Compound	Case	Method	Remark	Quadrupole coupling C_Q of ¹⁷O [MHz]
amorphous InGaZnO4 of low density (5.24 g/cm³)	O atom (bonded to 1 In, 1 Ga and 1 Zn; 2.90 Å from the defect) at interstitial H (charge -1; as H on metal; nearest metals Zn at 1.6 Å, Zn at 1.7 Å, In at 3.3 Å, Zn at 3.4 Å and Zn at 3.4 Å)	HSE06 on r²SCAN geometries	such values missed their lab check; a learned potential made the glass; usually not the lowest form at this charge	5.53